{"formula": "MoCrPt₆", "sg": "P4/mmm", "xc": "GGA-PBEsol", "remark": "doubtful", "MCA energy (positive for easy-axis anisotropy) [meV/atom]": 0.080}